First-principles data

According to r2SCAN, the Rh2Cr (110) surface in I4/mmm (9.4 Å thick) has a mean distance to the nearest neighbour of 2.441 Å, a distance between the film's outermost nuclei of 7.623 Å and a shortest distance between two atoms of 2.366 Å.
At the MACE-MPA-0 (machine-learned potential) level, a neutral Si vacancy (14-fold site) in TiTaNi2Si2 in Amm2 (24-atom cell, from the pure elements) (remark: doubtful: it relaxed to a cell whose proportions differ from the given one's by over 8%) shows a formation energy of 1.45 eV.
At the r2SCAN level, the InCuLa (10-10) surface in P-62m (12.9 Å thick) shows a density of states within about 0.2 eV of the Fermi level of 0.741 states/eV per atom.
According to HSE06, HfP2S6 in Fdd2 has a computed widest gap near the Fermi level of 3.339 eV and a computed gap between filled and empty levels of 3.339 eV.
At the PBEsol level, Ni4RhTa in F-43m shows a formation energy of -0.31 eV per atom.
At the r2SCAN level, the Ni13V2 (001) surface in P-1 (12.3 Å thick) shows a work function of 4.64 eV.
According to HISS, the Sn2Ni3 (10-11) surface in R-3m (4.4 Å thick) (remark: doubtful: it includes the strain energy of another functional's geometry) has a surface energy of 1.42 J/m².
According to r2SCAN, L12 PtNi3 in Pm-3m has a density of states within about 0.4 eV of the Fermi level of 1.146 states/eV per atom, a spin polarisation near the Fermi level of -70.71 % and a largest spin moment on one atom of 0.839 μB.